DFT results

Co9Si4B2 (I-42m), (110) surface, ending in half a plane of CoSi2 over 2 Co / r2SCAN / magnetic moment within the atomic spheres of the uppermost Co atoms 1.08 μB
zinc monoselenide, Al_Zn / r²SCAN with HSE06 band edges / (+1/0) charge transition level above the VBM 2.40 eV / (+1/0) charge transition level below the CBM 0.02 eV; vs experimental value: ZnSe (F-43m): defect level below the conduction band 26.3 meV (for Al, shallow donor), defect level below the conduction band 25.6 meV, or 0.0256 eV (for Al, donor)
iron trialuminide (P42/mnm), (101) face, half a layer of Al termination above Al and Al, from the bulk band edges / HSE06 / E_vac − E_CBM 3.6 eV
ScMn4Al8 (I4/mmm), (110) surface, ending in half a plane of Mn over 2 Al / r2SCAN / direction-averaged surface stress (tensile positive) 1.2 N/m